Computed values

MACE-MPA-0 (machine-learned potential) predicts that a neutral Y vacancy in Ca2Y2Au3 in R-3m (28-atom cell, from the pure elements) has a defect formation energy of 1.45 eV.
SCAN+rVV10 gives a neutral tantalum vacancy (site 2 of 2) in hexagonal Ta3VN4 in P-6m2, No. 187 (32-atom cell, from the pure elements) (remark: doubtful: it includes the strain energy of another functional's geometry) a defect formation energy of 4.02 eV.
r2SCAN predicts that a neutral cesium vacancy (10-fold site) in tetragonal Cs3GeF7 in P4/mbm, No. 127 (44-atom cell, from the pure elements) has a defect formation energy of 6.35 eV.
r2SCAN gives a neutral gold vacancy in cubic PtPdAuBi in F-43m, No. 216 (32-atom cell, from the pure elements) (remark: doubtful: it includes the strain energy of another functional's geometry) a defect formation energy of 0.35 eV.